Computed values

native oxide of Co metal (wurtzite CoO(0001) model, 5.7 bridging OH groups per nm²), Mo(C6H6)2 adsorbed, slab cell with a surface area of 1.40 nm²; transition-state theory on r²SCAN+rVV10 (remark: not checked against measurements; a structure isn't fully relaxed); Arrhenius activation energy of molecular desorption at 250 °C 0.71 eV; log10 of the prefactor of molecular desorption in s⁻¹ at 250 °C 16.5; 150 °C rate constant for desorption as the intact molecule, as log10(k/s⁻¹) 8.0; 250 °C rate constant for desorption as the intact molecule, as log10(k/s⁻¹) 9.7; 350 °C rate constant for desorption as the intact molecule, as log10(k/s⁻¹) 10.8; 450 °C rate constant for desorption as the intact molecule, as log10(k/s⁻¹) 11.5